Ru₃Ir (P6₃/mmc) by r²SCAN -> bulk modulus B 353 GPa
Pb₂RhOsO₆ (C2/m) by r²SCAN -> bulk modulus B 180 GPa
MnTeCl₆ (Pnn2) by r2SCAN+rVV10 -> bulk modulus B 27 GPa
RbInTe₂ (C2/c) by r2SCAN+rVV10 -> bulk modulus B 19 GPa
Sc₂Mo₃Mn₄Al₃C₆ (P6̄2m) by r²SCAN -> bulk modulus B 157 GPa
Cu₂FeGaTe₄ (I4̄2m) by r2SCAN+rVV10 -> bulk modulus B 58 GPa
Li₃LaGa₂ (C2/m) by r²SCAN -> bulk modulus B 37 GPa
ZnMoO4 (P2/c) by r²SCAN -> bulk modulus B 148 GPa
W₃Se₂S₁₄ (P1) by r2SCAN+D4 -> bulk modulus B 27 GPa
ordered V₃As₀.₅P₀.₅ (Pm3̄) by r²SCAN -> bulk modulus B 216 GPa
InMoO₃ (R3c) by r²SCAN -> bulk modulus B 187 GPa
LaNdCo₂ (R3m) by r²SCAN -> bulk modulus B 43 GPa
NaAgFe₂S₄ (Pc) by r²SCAN -> bulk modulus B 52 GPa
NbCrMnGaC₂ (P6̄m2) by r²SCAN -> bulk modulus B 158 GPa
Al4BC (P3m1) by r²SCAN -> bulk modulus B 111 GPa
Co₄ZnGa₃ (Im3̄m) by r²SCAN -> bulk modulus B 161 GPa
V2SnC MAX phase (P63/mmc) by r²SCAN -> bulk modulus B 138 GPa
TiCr2AlC2 (P63/mmc) by r²SCAN -> bulk modulus B 167 GPa
TiWB₂ (Pmc2₁) by r²SCAN -> bulk modulus B 294 GPa
Fe3AlO6 (R3) by r²SCAN -> bulk modulus B 221 GPa
KNbF6 (Fm-3m) by r²SCAN -> bulk modulus B 16 GPa
ScZr₃Fe₃RuSn₄ (Pm) by r²SCAN -> bulk modulus B 105 GPa
Rb2CoO3 (Cmce) by r²SCAN -> bulk modulus B 37 GPa
Bi6Po2Te4Se3 (C2/m) by r2SCAN+D4 -> bulk modulus B 29 GPa
Zr₂Co₁₂P₇ (P6̄) by r²SCAN -> bulk modulus B 232 GPa
Sc₁₁TiCo₇B₁₆ (P6/mmm) by r²SCAN -> bulk modulus B 166 GPa
Mn4BeAlB4 (Pmma) by r²SCAN -> bulk modulus B 139 GPa
K₂RuO₂ (P4̄2m) by r²SCAN -> bulk modulus B 23 GPa
Cu₃Be₂O₅ (P4₂/mmc) by r2SCAN+U -> bulk modulus B 188 GPa
Ag₂TaXeF₁₁ (C2/c) by r²SCAN -> bulk modulus B 16 GPa
LiAlH₄ (P2₁2₁2) by r²SCAN -> bulk modulus B 43 GPa
V₆InSn (Amm2) by r²SCAN -> bulk modulus B 119 GPa